With PBEsol, we obtain for TiSc4Se3 (Cmmm) (remark: not the ground state) an average volume per atom of 20.3 A^3/atom.
Calculations on Lu4CSeS (Imma) with PBEsol yield an average volume per atom of 21.2 A^3/atom.
With r2SCAN, we obtain for As4Te3 (R-3m) an average volume per atom of 26.6 A^3/atom.
Calculations on CsHBr2 (I4/mcm) with PBEsol yield an average volume per atom of 33.5 A^3/atom.